Computed values

formula  symmetry  system  theory  remark  result
hexagonal La2O3  P-3m1  Al on La's site next to Al on La's site, charge +1, spin 1/2, about C1 symmetry, nucleus: Al with 4 O at 1.77 to 1.85 Å and 1 Al at 2.65 Å, part of the defect, 3.35 Å from the atom with the most spin  PBEsol on HSE06 geometries  -  quadrupole coupling eQVzz/h of ²⁷Al 11.3 MHz; net spin on the atom (in its Voronoi cell) -0.002 electrons
amorphous In-Ga-O with In:Ga = 1:5  -  12 In atoms, defect-free quenched configuration #8  DFT (r2SCAN)  not checked against measurements; a learned potential made the glass  standard deviation over atoms of the initial-state In 1s shift 0.31 eV; lowest initial-state In 1s binding-energy shift (relative to their mean) -0.57 eV; highest initial-state In 1s binding-energy shift (relative to their mean) 0.35 eV
ScAl7N8  Cm  Cd on Al's site, an ordered alloy, on the 2a site with 4 N neighbours at a mean 1.91 Å  DFT (r2SCAN)  -  distance from the Cd atom to its nearest neighbour, N (charge 0) 2.17 Å; displacement of the Cd atom from the lattice site (charge 0) 0.13 Å; distance from the Cd atom to its nearest neighbour, N (charge -1) 2.18 Å; displacement of the Cd atom from the lattice site (charge -1) 0.08 Å
the reaction 5 Al(CH3CH(CH2)CH3)3(g) + Ni(Me-amd)2(g) → NiAl3(s) + 2 Al(CH3CH(CH2)CH3)2(Me-amd)(g) + 11 CH3C(CH2)CH3(g) + 11/2 H2(g)  -  Me-amd: N,N'-dimethylacetamidinate  optB88-vdW//rev-vdW-DF2  this method missed its lab check, putting depositions too far uphill  electronic reaction energy 2.32 eV; reaction free energy with each gas at 1 bar (200 °C) -7.76 eV; reaction free energy with each gas at 1 bar (300 °C) -9.54 eV; reaction free energy with each gas at 1 bar (400 °C) -11.33 eV
bare θ-TaN(0001), ending in Ta  -  ordered monolayer of the carboxylic acid C19H38O2 (R-COOH → RCOO* + ½ H2, R = octadecyl), packing density 4.48 molecules/nm², 1 per supercell  optB88-vdW on rev-vdW-DF2 geometries  this kind of calculation missed its lab check; such changes were mostly too negative; noisy by about 0.05 eV; a carboxylate has bent over, and binds through its carbon too  change in work function on coating -2.30 eV
clean GaAs(001)-c(4×4)β  -  reaction In(CH3)3(g) → In(CH3)2* + CH3* (dissociative adsorption) at the two atoms of one dimer (bare As and bare As), the dimer is the middle one of its block, 1.28 nm² cell  RPBE//r2SCAN+rVV10  r2SCAN+rVV10 missed its lab check on barriers  activation barrier (from the adsorbed state) 1.37 eV; transition-state energy (relative to the separated reactants) 1.58 eV; reverse barrier 1.71 eV; overall barrier (largest rise from any state to a later one) 1.58 eV
one palladium atom incorporated substitutionally on the silicon sublattice of tetragonal MoSi2 at 4.5 Å below the Mo/Si-terminated (110) surface  -  -  rev-vdW-DF2  this method missed its lab check on pure metals  substitution energy (Pd taken from solid Pd, Si returned to solid Si) 2.25 eV
free-standing fluorite (Fm-3m) CeO2(110) slab with 8 cation layers  -  each surface carrying 2 added NH3 per 42 Å²  r2SCAN+rVV10  not checked against measurements  spacing between cation layers 1 and 2 (counted from the surface, mean of both faces) 1.724 Å; spacing between cation layers 2 and 3 (counted from the surface, mean of both faces) 2.017 Å; spacing between cation layers 3 and 4 (counted from the surface, mean of both faces) 1.871 Å; spacing between cation layers 4 and 5 (counted from the surface, mean of both faces) 1.956 Å